{"compound": "AlCuHg2S2Se2", "space_group": "Fmm2", "method": "PET-OMAD-S (machine-learned potential)", "bulk modulus [GPa]": 64}
{"compound": "Al2Ge4O11", "space_group": "P-1", "method": "HSE06+D3(BJ)", "lowest optical phonon at the zone centre (negative if imaginary) [cm⁻¹]": 66.18}